First-principles data

Within PET-OMat-S (machine-learned potential), intermetallic La2Au (space group #164) (in the La2Ir lattice) is found to have a lowest optical phonon at the zone centre (negative if imaginary) of 64.22 cm⁻¹.

La4Al4SeS (space group C2/m) was studied in r2SCAN meta-GGA, where its lowest optical phonon at the zone centre (negative if imaginary) equals 87.39 cm⁻¹.

Within r2SCAN+D3(BJ), Ge2S3Te (space group Pm) (on the lattice of Hf2S3Te) is found to have a lowest optical phonon at the zone centre (negative if imaginary) of 62.44 cm⁻¹.

the beryllium cadmium selenide BeCd3Se4 (space group #121) was studied in N12, where its lowest optical phonon at the zone centre (negative if imaginary) equals 51.79 cm⁻¹.

Within HSE06 hybrid DFT, the strontium calcium platinum silicide Sr2CaPt3Si6 (space group #12) is found to have a lowest optical phonon at the zone centre (negative if imaginary) of 53.98 cm⁻¹.

Mg2ScPd2 (space group C2/m) was studied in PET-MAD-S 1.6 (machine-learned potential), where its lowest optical phonon at the zone centre (negative if imaginary) equals 78.53 cm⁻¹.

Within WC, intermetallic HgHf2Ti (space group #123) is found to have a lowest optical phonon at the zone centre (negative if imaginary) of 82.69 cm⁻¹.

BaIrSiO6 (space group #149) (under uniaxial strain of +1% in the [11-20] direction) was studied in DFT (PBEsol) (remark: doubtful), where its lowest optical phonon at the zone centre (negative if imaginary) equals 83.03 cm⁻¹.

Within DFT (PBEsol), rhombohedral perovskite LaCuO3 is found to have a lowest optical phonon at the zone centre (negative if imaginary) of 51.94 cm⁻¹.

Within PET-MAD-S 1.6+D3(BJ) (machine-learned potential), Bi2STeI2 (space group P3m1) is found to have a lowest optical phonon at the zone centre (negative if imaginary) of 17.37 cm⁻¹.

Within DFT (PBEsol), Sn2Cd3S2Te3 (space group C2/m) (on the lattice of Sn2Ge3S2Te3) is found to have a lowest optical phonon at the zone centre (negative if imaginary) of 30.34 cm⁻¹.

the tungsten molybdenum selenide WMo3Se8 (space group #187) (under uniaxial strain of -1.5% in the [11-20] direction) was studied in rVV10, where its lowest optical phonon at the zone centre (negative if imaginary) equals 15.40 cm⁻¹.

Within PET-OMat-S (machine-learned potential), Ga2AlP2As (space group #164) (in the In2AlP2As lattice) is found to have a lowest optical phonon at the zone centre (negative if imaginary) of -76.49 cm⁻¹.

the cadmium sulfide CdS (space group #160) (ε_biax = +2.25% in the (0001) plane, all other strains zero) was studied in MACE-MPA-0 (machine-learned potential), where its lowest optical phonon at the zone centre (negative if imaginary) equals 29.12 cm⁻¹.

Mg4Pt2GaGe (space group P-6m2) was studied in SevenNet-l3i5 (machine-learned potential), where its lowest optical phonon at the zone centre (negative if imaginary) equals 48.05 cm⁻¹.

Within r2SCAN meta-GGA, Sr2TiRuO6 (space group I4/m) (at 10 GPa) is found to have a lowest optical phonon at the zone centre (negative if imaginary) of 45.43 cm⁻¹.

Within MACE-MPA-0 (machine-learned potential), PbSnSSe (space group P2/m) (-0.8% biaxial strain in the (010) plane) is found to have a lowest optical phonon at the zone centre (negative if imaginary) of -69.08 cm⁻¹.

intermetallic AgAl7 (space group #47) was studied in DFT (PBEsol), where its lowest optical phonon at the zone centre (negative if imaginary) equals 69.41 cm⁻¹, its electron-phonon coupling constant λ equals 0.508 and its electrons' mean free path at 300 K equals 13.31 nm.

InGa3P3As (space group R3m) (on the lattice of InGa3P3Sb) was studied in PET-OMAD-S (machine-learned potential), where its lowest optical phonon at the zone centre (negative if imaginary) equals 47.21 cm⁻¹.

Tl4As3Bi (space group #215) was studied in DFT (PBEsol), where its lowest optical phonon at the zone centre (negative if imaginary) equals 18.16 cm⁻¹.

CV2 (space group P-3m1) was studied in PET-MAD-S 1.6 (machine-learned potential), where its lowest optical phonon at the zone centre (negative if imaginary) equals 224.3 cm⁻¹.

Within DFT (PBEsol), epsilon-TiO (+3% isotropic strain within the (0001) plane) is found to have a lowest optical phonon at the zone centre (negative if imaginary) of 246.8 cm⁻¹.

PbSi3C3Sn (space group #6) (+1% isotropic strain within the (001) plane) was studied in DFT (PBEsol), where its lowest optical phonon at the zone centre (negative if imaginary) equals 67.27 cm⁻¹.

Within DFT (PBEsol), ZnLa2SiO6 (space group #148) is found to have a lowest optical phonon at the zone centre (negative if imaginary) of 51.08 cm⁻¹, a mean electronic relative permittivity of 4.968, a long-wavelength refractive index (mean over directions) of 2.229 and a birefringence (extraordinary less ordinary index) of -0.039.